{"formula": "non-crystalline HfO₂ with 6.7 surface OH groups per square nanometer", "case": "reaction O-H* + SiMe2(C2H4CF3)(NMe2) → O-SiMe2(C2H4CF3)* + HNMe2 (SiMe2(C2H4CF3)(NMe2) = (dimethylamino)dimethyl(3,3,3-trifluoropropyl)silane), 1.19 nm² surface unit cell", "xc": "r²SCAN+rVV10", "remark": "not checked against measurements; one patch of a glass that a learned potential made", "reaction energy (from the separated reactants to the separated products) [eV]": -1.41}
{"formula": "clean W(110) surface", "case": "reaction Hf(NEtMe)4 → C12H31HfN4* + H* (by C-H scission; Hf(NEtMe)4 = tetrakis(ethylmethylamido)hafnium) at a full inhibitor layer of aniline (bound by aniline → C6H6N* + ½ H2; 2.7 per nm²), less one molecule per cell,, 1.48 nm² surface unit cell", "xc": "r²SCAN+rVV10", "remark": "not checked against measurements", "reaction energy (from the separated reactants to the adsorbed products) [eV]": -1.77}
{"formula": "bare TiN(100)", "case": "reaction CoCp2 → Co(C5H5)* + C5H5* (CoCp2 = bis(cyclopentadienyl)cobalt), 1.16 nm² cell", "xc": "RPBE//r²SCAN+rVV10", "remark": "not checked against measurements; a structure isn't fully relaxed; its electronic state is in doubt", "reaction energy (from the separated reactants to the adsorbed products, with the surface annealed) [eV]": -0.75}
{"formula": "amorphous SiO2 with 4.1 OH per nm²", "case": "reaction O-H* + Mo(MeCp)(CO)2(NO) → O-Mo(CO)2(NO)* + MeCpH (Mo(MeCp)(CO)2(NO) = dicarbonyl(methylcyclopentadienyl)(nitrosyl)molybdenum) at a full inhibitor layer of bis(dimethylamino)dimethylsilane (bound by SiMe2(NMe2)2 + H* → SiC4H12N* + C2H7N; 2.1 per nm²), less one molecule per cell,, 1.45 nm² cell", "xc": "ωB97M-V//r²SCAN+rVV10", "remark": "not checked against measurements; one patch of a glass that a learned potential made; the reference layer relaxed to a lower form; the slab has a lower form", "reaction energy (from the separated reactants to the adsorbed products) [eV]": 0.07, "reaction energy (from the separated reactants to the separated products) [eV]": 1.36}
{"formula": "O-MoO₂Br*-bearing amorphous MoO₃ surface (4.1 OH per nm², representing native MoOx) formed by O-H* + MoO₂Br₂ → O-MoO₂Br* + HBr", "case": "reaction MoO2Br* + H2 → (MoO2Br·H2)* (with its H-H bond parted), 1.46 nm² surface unit cell", "xc": "rev-vdW-DF2//r²SCAN+rVV10", "remark": "not checked against measurements; one patch of a glass that a learned potential made; the path was followed in a higher electronic state; the precursor's own reaction is doubtful", "reaction energy (from the separated reactants to the adsorbed products) [eV]": -0.58}
{"formula": "amorphous Si3N4 with 4.3 NH2 and 4.3 NH per nm²", "case": "reaction N-H* + Ru(EtCp)2 → N-Ru(EtCp)* + EtCpH (Ru(EtCp)2 = bis(ethylcyclopentadienyl)ruthenium) at a full inhibitor layer of 1,2-ethanedithiol (bound by ethanedithiol + NH2* → C2H5S2* + NH3; 3.4 per nm²), 1.16 nm² cell", "xc": "ωB97M-V//r²SCAN+rVV10", "remark": "not checked against measurements; its edge-sharing tetrahedra may be unusually reactive; one patch of a glass that a learned potential made; the reference layer relaxed to a lower form; the slab has a lower form", "reaction energy (from the separated reactants to the adsorbed products) [eV]": 2.19}
{"formula": "clean Ru(0001) surface", "case": "reaction [C2H5S]* + Hf(NMe2)4 → NMe2* + [C2H5S]Hf(NMe2)3 (Hf(NMe2)4 = tetrakis(dimethylamido)hafnium) at a full inhibitor layer of diethyl disulfide (bound by Et2S2 → 2 C2H5S*; 2.5 per nm²), less one molecule per cell,, 1.57 nm² surface unit cell", "xc": "rev-vdW-DF2//r²SCAN+rVV10", "remark": "not checked against measurements", "reaction energy (from the separated reactants to the adsorbed products) [eV]": -0.06}
{"formula": "clean Cu(111) surface", "case": "reaction [C3H7O]* + HfCp(NMe2)3 → NMe2* + [C3H7O]Hf(C5H5)(NMe2)2 (HfCp(NMe2)3 = (cyclopentadienyl)tris(dimethylamido)hafnium) at a full inhibitor layer of isopropanol (bound by iPrOH → C3H7O* + ½ H2; 3.4 per nm²), less one molecule per cell,, 1.48 nm² surface unit cell", "xc": "optB88-vdW//r²SCAN+rVV10", "remark": "not checked against measurements", "reaction energy (from the separated reactants to the adsorbed products) [eV]": -1.08, "reaction energy (from the separated reactants to the separated products) [eV]": -0.01}
{"formula": "non-crystalline Al₂O₃ with an areal fluorine density of 7.2 atoms nm⁻²", "case": "reaction F* + Hf(MeCp)2Me(OMe) → OMe* + Hf(MeCp)2MeF (Hf(MeCp)2Me(OMe) = methoxo(methyl)bis(methylcyclopentadienyl)hafnium), 2.22 nm² surface unit cell", "xc": "rev-vdW-DF2//r²SCAN+rVV10", "remark": "not checked against measurements; one patch of a glass that a learned potential made; the slab has a lower form", "reaction energy (from the separated reactants to the adsorbed products) [eV]": -1.10, "reaction energy (from the separated reactants to the separated products) [eV]": -0.02, "desorption energy of the gaseous product [eV]": 1.08}
{"formula": "H/Si(110) (1 H on each first-layer Si)", "case": "reaction Si-H* + Ru(dmbd)(CO)3 → Si-Ru(CO)3(dmbd·H)* (Ru(dmbd)(CO)3 = tricarbonyl(2,3-dimethylbutadiene)ruthenium), 1.25 nm² surface unit cell", "xc": "HSE06-D3(BJ)//r²SCAN+rVV10", "remark": "not checked against measurements", "reaction energy (from the separated reactants to the adsorbed products) [eV]": 0.19}